Calculated properties

When the etch reaction LaCl3(s) + 2 CH4(g) → LaCl(CH3)2(g) + 2 HCl(g) of bulk crystalline LaCl3 (space group P63/m) is calculated with RPBE//r²SCAN+rVV10 (remark: only r2SCAN+rVV10 has a lab check's verdict), the overall reaction energy per removed atom is 6.84 eV.
When O2/monolayer WSe2, freestanding (molecular adsorbate, areal density 0.66 nm⁻²) is calculated with ωB97M-V//r²SCAN+rVV10 (remark: not checked against measurements), the adsorption energy E_ads (negative = exothermic) is -0.11 eV.
When the vacancy-mediated Al self-diffusion jump in cubic AlPt (space group P213, no. 198) (migration path of 3.02 Å, initial-to-final site vector (-0.19, 0.31, 0.5) in crystal coordinates) is calculated with DFT (r2SCAN) (remark: not checked against measurements), the migration barrier is 1.03 eV.
When the reaction SiH2Cl2(g) → SiHCl2* + H* (dissociative adsorption) at two bonded surface atoms (bare Si and bare Si) on otherwise H-covered Si(110) (1.25 nm² cell) is calculated with transition-state theory on HSE06-D3(BJ)//r²SCAN+rVV10 with a CCSD(T) cluster correction (remark: r2SCAN+rVV10 missed its lab check on barriers), the log₁₀ of the first-order rate constant for reaction from the adsorbed state, in s⁻¹, at 800 °C is 9.7 and the log₁₀ of the first-order rate constant for reaction from the adsorbed state, in s⁻¹, at 1000 °C is 10.0.
We ran r²SCAN ΔSCF on r²SCAN+rVV10 geometries on a W atom (in Cl3OW; bonded to O and 3 Cl, and to Si of the surface) of reacted WOCl4 (split into Cl3OW (on Ni and Si) and Cl (on Si)) on bare NiSi(010), in the setting Pnma, whose b is the shortest axis (coverage 0.89 per nm²) (remark: its lab check passed, but had no case like this; the thin slab distorts; the surface is metastable, as it has a lower form; its calibration, in a metal, may not carry over; other products may be lower; less sure for a transition metal in a compound) and found that its EB(W 4f7/2) (EF = 0, calibrated to one experimental line) is 32.21 eV.
We ran r²SCAN with HSE06 band edges on Bi on Hf's site in HfZrO4 (space group Cmmm) (remark: spin-orbit coupling matters here, and is left out; the host's gap may be too narrow; this method missed its lab check) and found that its E(+1/-1) - E_VBM is 1.89 eV and its E_CBM - E(+1/-1) is 3.41 eV.
We ran harmonic transition-state theory on optB88-vdW//rev-vdW-DF2 on CHCHCHCH(ads) → CHCHCHC(ads) + H(ads) on the Mo(110) surface (remark: the same calculation in rev-vdW-DF2 missed its lab check on barriers) and found that its log10 of the forward rate constant in s⁻¹ at 200 °C is 8.4, its log10 of the forward rate constant in s⁻¹ at 300 °C is 9.3, its log10 of the forward rate constant in s⁻¹ at 400 °C is 9.9 and its log10 of the reverse rate coefficient in s⁻¹ per surface site at 300 °C, for unit coverages of the reacting species is 5.4.
We ran dielectric-dependent range-separated hybrid r²SCAN on P on S's site in free-standing monolayer 2H-WS2 (remark: depends on the cell's size; a charge is only barely stable; such values missed their lab check) and found that its E(+1/0) - E_VBM is 0.04 eV, its donor ionization energy (+1/0) is 2.89 eV and its (+1/0) transition level referenced to vacuum is -6.39 eV.
When the reaction OH* + Hacac → acac* + H2O (Hacac = acetylacetone (enol)) on a-Ta2O5 (4.7 OH/nm²) (1.27 nm² slab cell, gas phase at 10 Pa) is calculated with transition-state theory on rev-vdW-DF2//r²SCAN+rVV10 (remark: this method missed its lab check on sticking probabilities; one patch of a glass that a learned potential made; the slab has a lower form), the Arrhenius activation energy of the surface reaction starting from the adsorbed state at 250 °C is 0.23 eV, the log10 of the forward rate constant from the adsorbed state (s⁻¹) at 250 °C is 10.5, the log10 of the reverse rate constant in s⁻¹ at 250 °C is 12.9 and the log10 of the reactive uptake coefficient at 250 °C is 0.0.
We ran PBE0-D3(BJ) on gaseous AlMe2(nPr) and found that its dipole moment μ is 0.19 D, its orbital energy of the HOMO is -7.06 eV, its theoretical E_gap (HOMO-LUMO) is 6.65 eV, its ZPE is 429.1 kJ mol⁻¹, its standard molar entropy at 298 K is 424 J/(mol K) and its harmonic wavenumber of the strongest infrared band is 747 cm^-1.
We ran DFT (LDA) on Pca2₁ ZrO2 with 6.25% Ga on cation sites, compensated by vacancies on 1.56% of O sites (film orientation (001), biaxial strain +2%, alloy model: one Zr30Ga2O63 SQS, domain state: single, tensor axes: 1 = long axis, 3 = P direction from the fluorite reference) (remark: not checked against measurements) and found that its elastic tensor component C11 is 274 GPa, its elastic tensor component C22 is 356 GPa, its elastic tensor component C33 is 354 GPa, its elastic tensor component C23 is 121 GPa, its elastic tensor component C13 is 98 GPa and its elastic tensor component C12 is 90 GPa.
We ran hybrid DFT (HSE06) on an O vacancy near the interface of SiO2 on Si0.75Ge0.25(001) strained to Si (SiO2 (amorphous), 0.7 Å in from interface 2, site with silicon coordination 2, μe at the Si0.75Ge0.25 valence band top, energy referred to O2 molecules) (remark: one site in one model; not checked against measurements) and found that its defect formation energy E_f for q = +2 is 7.57 eV, its defect formation energy E_f for q = +1 is 7.33 eV and its defect formation energy E_f for q = 0 is 5.58 eV.